First-principles data

According to SevenNet-0 (machine-learned potential), KCaCO3F [P-6m2] has an E_form of -2.5 eV/atom. According to rVV10, α-silver aluminate (+1.6% biaxial strain parallel to (0001)) has a strain energy per atom of 5.761 meV per atom and an avg. in-plane stress (+ = tension) of 5.177 GPa.